Computed values

- (101)-oriented alpha-cristobalite SiO2 with 4.9 Q3 Si-OH surface sites per nm², band of the O-H stretch of hydrogen-bonded OH bonded to Hf and Si (one mode per cell) at the reacting site after the step O-HfCl3* + H2 → O-HfHCl2* + HCl (earlier: HfCl4 binds at O-H and loses Cl as HCl), 1.6 nm² surface cell: HSE06-D3(BJ) (remark: such values missed their lab check in r2SCAN+rVV10; the product may have lower forms) harmonic wavenumber 3659 cm-1